First-principles data

hexagonal DyCu₄Al [P6̄m2] | r²SCAN | atomic volume 15.1 Å³ per atom
monoclinic BaZn₂(AsO₄)₂ [P2₁/c] | r²SCAN+rVV10 | atomic volume 13.0 Å³ per atom